Crystal; Space group; Theory; Intrinsic Seebeck coefficient at 300 K [μV/K]; Intrinsic Seebeck coefficient at 600 K [μV/K]; Intrinsic Seebeck coefficient at 900 K [μV/K]
Mg2Pb; Fm-3m; HSE06 + spin-orbit coupling; -45; -66; -77